Simulation summary

- AlSb (space group F-43m), Si on Sb's site at the Sb core of the 30° Shockley partial, Burgers vector 1/6⟨112⟩, line along ⟨110⟩, glide plane (111), core structure: glide set, with its core atoms paired along the line, one defect per 17.5 Å of line: r2SCAN distance from Si to its nearest atom (in the bulk, charge -1) 2.46 Å, Löwdin charge of Si (in the bulk, charge -1) -0.36 e